Simulation summary

Q: What does B2GP-PLYP-D3(BJ)//ωB97X-D3(BJ) give for gaseous Mo(Me-amd)2⁺ (quartet, cation of: bis(N,N'-dimethylacetamidinato)molybdenum) (remark: the doublet is spin-contaminated, so the true gap may differ much)?
A: The doublet-state electronic energy with respect to the quartet state is 0.33 eV.